Task: estimate the r²SCAN result for the (1 0 0) face of Ni7Si8 in P2/m, monoclinic (Ni-terminated, with Si beneath).
Answer: work function 4.75 eV

Task: estimate the r²SCAN result for the (0 1 1) face of Zr3NiIr2GaAl2 in Amm2, orthorhombic (Ga-terminated, with ZrNiAl beneath).
Answer: work function 4.32 eV

Q: What does r²SCAN+rVV10 give for the (0 0 1) face of AuRuTe4 in P2/m, monoclinic (Te-terminated, with Au beneath)?
A: The work function is 5.55 eV.

Task: estimate the r²SCAN result for the (0001) face of hexagonal MnPtGa in P63/mmc, hexagonal (Mn-terminated, with PtGa beneath).
Answer: work function 3.14 eV